Within DFT (r2SCAN), Y4Ga2O (No. 11) is found to have a Ga–neighbour distance averaged over the 8 closest atoms of 3.140 angstrom.